Computed values

gas-phase conversion of Rh(CH2CHCH2)(CO)2 to Rh(SiH3)(CO)2 via silylation by SiH4 with release of CH3CHCH2 by ωB97M-V//ωB97X-D3(BJ) (remark: not checked against measurements) -> enthalpy of the singlet transition state for step 2 of 2 relative to the separated reactants at 298 K 47.6 kJ/mol
C2H2 adsorbate on the mixed molybdenum/nitrogen termination of beta-Mo2N(001) by rev-vdW-DF2 -> smallest bond length between C of the adsorbate and Mo of the surface 2.10 Å, d(C–H) in the adsorbate 1.11 Å, d_C–C of the adsorbed species 1.42 Å
chlorinated m-HfO2(-111) with 9.2 Cl/nm², reaction HfBr2* + Cl* + HBr(g) → HfBr3* + HCl(g) at a top Hf atom (originally bonded to 4 O and 3 Cl), 1.31 nm² surface cell by HSE06-D3(BJ)//r2SCAN+rVV10 (remark: not checked against measurements; includes the strain of a crowded layer; may include a rearrangement of the surface) -> ΔE of ligand uptake -0.03 eV
Ti(01-16) surface (space group P6_3/mmc), miscut from (0001), without reconstruction by RPBE on rescaled PBEsol geometries (remark: not checked against measurements) -> surface energy 1.91 J/m^2; vs expt.: Ti (phase not stated): mean surface energy 1.69 J/m² (at the melting point)
(110) MgF2 surface, reaction Mg* + F* + Sn(acac)2(g) → Mg(acac)* + SnF(acac)(g) at a top Mg atom (originally bonded to 5 F), 1.58 nm² surface cell by ωB97M-V//r2SCAN+rVV10 (remark: not checked against measurements) -> ΔE of ligand uptake -0.60 eV
(2×1)-reconstructed Ge(100) carrying one H on every dimer atom, etch step (*Ge)2(*GeH)GeH + H2O(g) → (*Ge)(*GeH)GeH(OH) + *GeH (H2O breaking the Ge-Ge back bond), 1.28 nm² surface cell by transition-state theory on ωB97M-V//r2SCAN+rVV10 (remark: r2SCAN+rVV10 missed its lab check on barriers) -> log10 of the pseudo-first-order rate constant in s⁻¹ per free site, from the gas at 1 Torr and 25 °C -23.6, log10 of the pseudo-first-order rate constant in s⁻¹ per free site, from the gas at 1 Torr and 250 °C -12.5, log10 of the pseudo-first-order rate constant in s⁻¹ per free site, from the gas at 1 Torr and 600 °C -6.4, log10 of the kinetic constant in s⁻¹ for the adsorbed molecule passing over the barrier at 25 °C -18.3, log10 of the kinetic constant in s⁻¹ for the adsorbed molecule passing over the barrier at 250 °C -5.7
gaseous RuH(PF3)⁻, triplet, anion of: hydrido(trifluorophosphine)ruthenium by ωB97X-D3(BJ) -> Ru–H interatomic distance 1.758 Å, Ru–P interatomic distance 2.096 Å, H-Ru-P bond angle 180 degrees
gas-phase dissociation CrO2Me2 → CrO2Me + CH3 by CCSD(T)//ωB97X-D3(BJ) (remark: not checked against measurements; some of this molecule's thresholds have a large triples correction) -> ΔE_diss(0 K) 2.58 eV
pair of neutral Sc and La atoms in vacuum, zero of energy at infinitely separated atoms, lowest electronic state obtained by scalar-relativistic CCSD(T) (remark: not checked against measurements) -> pair potential V(r) at r = 0.4 Å 3610.4 eV, pair potential V(r) at r = 0.45 Å 2633.0 eV, pair potential V(r) at r = 0.5 Å 1930.5 eV, pair potential V(r) at r = 0.6 Å 1060.8 eV, pair potential V(r) at r = 0.7 Å 626.3 eV, pair potential V(r) at r = 0.8 Å 397.1 eV
ZrCl3 adsorbed on Si-terminated ZrSi2(021) (axes c < a < b) by optB88-vdW//rev-vdW-DF2 (remark: the same calculation in rev-vdW-DF2 missed its lab check) -> adsorption energy ΔE_ads (exothermic negative) -3.39 eV, formation energy E_f with respect to solid zirconium and gaseous HCl and H2 -6.33 eV
bare TiN(100) vs. amorphous HfO2 (6.7 OH nm⁻²), initial uptake of MoO2Cl2 after the inhibitor pyridine (100 Pa; a layer with a one-molecule gap in each cell wherever it stays), P_prec = 10 Pa by transition-state theory on rev-vdW-DF2//r2SCAN+rVV10 (no better than guessing on published processes) (remark: this method missed its lab check on sticking probabilities; first steps on ideal surfaces, not a film's selectivity; one patch of a glass that a learned potential made; the limits are for a further step that takes 1 s or no time; this approach missed its lab check on selectivity; uptake on TiN(100) is rough) -> lower bound on log₁₀(r_TiN(100)/r_HfO2) at 250 °C -4.6, lower bound on log₁₀(r_TiN(100)/r_HfO2) at 400 °C -7.6, upper limit of lg(R_TiN(100)/R_HfO2) at T = 250 °C 0.0, upper limit of lg(R_TiN(100)/R_HfO2) at T = 400 °C 0.1
reaction of H3PO4 with Si(OSiH3)2F–OSiH3 (model compound for SiO2) that cleaves the Si–O linkage in aqueous solution, 1 M etchant, 3 more waters treated explicitly, associative channel by B3LYP-D4/C-PCM (remark: this method missed its lab check) -> ΔG(lower → upper point) at T = 25 °C using the barrier-determining pair from ωB97M-V 56.5 kJ/mol
non-crystalline Ga2O3, Ga atom (neighbours O at 1.86, 1.92 and 1.94 Å; H at 1.54 Å; nearest metal Ga at 3.16 Å; 1.54 Å from the defect) at an O vacancy holding one H (charge +1; as H on metal; the missing O was bonded to 3 Ga; nearest metals Ga at 1.7 Å, Ga at 2.5 Å, Ga at 2.6 Å, Ga at 3.6 Å and Ga at 3.6 Å) by HSE06 ΔSCF on r2SCAN geometries (remark: not checked against measurements; a learned potential made the glass; includes a lasting rearrangement of the glass; without the cell's charged background, about 0.2 eV higher per unit of positive charge) -> Ga 2p BE shift vs. mean Ga BE of the defect-free film 0.10 eV
gas-phase reaction Al(CH3CH(CH3)O)(N(CH3)2)2 → AlH(CH3CH(CH3)O)(N(CH3)2) + CH3NCH2 by r2SCAN-D4//PBE0-D3(BJ) (remark: the same calculation in ωB97M-V missed its lab check on main-group barriers; the saddle lies below the separated products) -> one-step enthalpy of activation, 298 K 161.2 kJ/mol
amorphous SiO2 with 4.1 OH per nm², Hf(NO3)4 adsorbed on a full inhibitor layer of (dimethylamino)trimethylsilane (bound by SiMe3(NMe2) + H* → SiC3H9* + C2H7N; 2.8 per nm²), less one molecule per cell,, 1.45 nm² cell by r2SCAN+rVV10 (remark: one patch of a glass that a learned potential made; the slab has a lower form) -> shortest O–H distance between the molecule and the surface (O in the molecule, H in the surface) 2.12 Å, shortest Hf–O distance between the molecule and the surface (Hf in the molecule, O in the surface) 2.32 Å, precursor Hf height above the top non-hydrogen atom of the undisturbed layer 0.3 Å, q_Bader of the adsorbed molecule -0.12 e
gaseous Zr(NH2)(NMe2)⁺, doublet, cation of: amido(dimethylamido)zirconium by ωB97X-D3(BJ) -> Hirshfeld charge on Zr 0.92 e, Hirshfeld charge of the amido ligand -0.05 e, Hirshfeld charge on the NMe2 ligand 0.13 e, integrated spin density on the Zr atom (Hirshfeld partitioning) 0.95, Hirshfeld spin population on the NH2 ligand 0.02, sum of Hirshfeld atomic spin populations over the dimethylamido ligand 0.03
(0001) face of graphite, one impact of a neutral 48 eV Ar atom, incidence ⊥ surface, two top-layer C atoms 0.70 and 0.72 Å off the incident axis, slab T = 0 K, depth from the top host atom (+ below, − above) by r2SCAN molecular dynamics (remark: one trajectory, not a mean) -> potential energy change ΔV at 0.9 fs along the trajectory -0.02 eV, potential energy change ΔV at 5.1 fs along the trajectory 0.31 eV, potential energy change ΔV at 9.4 fs along the trajectory 3.03 eV, potential energy change ΔV at 14.1 fs along the trajectory 13.17 eV, potential energy change ΔV at 17.3 fs along the trajectory 21.10 eV, potential energy change ΔV at 21.5 fs along the trajectory 23.38 eV
an isolated pair of neutral S and Cl atoms, lowest electronic state found, head-on collision, by centre-of-mass energy by scalar-relativistic LDA (remark: not checked against measurements) -> turning-point distance for a collision energy of 1000 eV 0.4328 Å, turning-point distance for a collision energy of 3000 eV 0.2698 Å
wurtzite AlN with 8.33% Gd on the cation sublattice, zero pressure, one Al44Gd4N48 SQS by r2SCAN (remark: the same calculation in r2SCAN+rVV10 missed its lab check) -> kt^2 7.4 %
W(110) (clean surface), Mo(CO)6 adsorbed on a full inhibitor layer of acetic acid (bound by AcOH → C2H3O2* + ½ H2; 7.4 per nm²), less one molecule per cell,, 1.48 nm² supercell by optB88-vdW//r2SCAN+rVV10 (remark: not checked against measurements) -> E_ads of the molecule (negative = bound) -0.46 eV
initially bare cubic TaN(100), after replacing 7.8 N per nm² by O, 0.77 nm² surface cell by r2SCAN+rVV10 (remark: a rebuilt layer, which a real surface needn't reach; the starting surface has a lower form) -> number of back bonds broken in the simulation cell 16
HfZrO4 (space group Pc), O_{i} defect, polar orthorhombic phase, Hf and Zr in alternate (001) planes, charge 0, on the O site with 2 Zr at 2.04 to 2.16 Å and 1 Hf at 2.13 Å, atom: O with 1 O at 1.46 Å, 2 Hf at 2.09 to 2.74 Å and 2 Zr at 2.17 to 2.84 Å, part of the defect by HSE06 ΔSCF on r2SCAN geometries (remark: such values missed their lab check) -> O 1s BE shift referenced to the mean over O sites in the pristine host 2.23 eV
amorphous indium-gallium oxide (1:1 In:Ga), O atom (bonded to 1 In and 2 Ga; 2.57 Å from the defect) at interstitial H (charge -1; as a hydroxyl; nearest metals Ga at 2.4 Å, Ga at 2.5 Å, Ga at 2.5 Å, Ga at 2.8 Å and In at 2.9 Å) by HSE06 on r2SCAN geometries (remark: such values missed their lab check; a learned potential made the glass; it may ionize in a larger cell; metals trap two of the electrons, and in HSE06 such forms are almost never as stable as charge +1; includes a lasting rearrangement of the glass) -> ¹⁷O QCC (C_Q) -3.22 MHz
SiC (space group F-43m), coherent twin boundary on (111), a rotation twin by r2SCAN -> expansion normal to the fault plane 0.007 Å, fault-induced potential step ΔV (electron potential energy), crossing towards the cation face 0.128 eV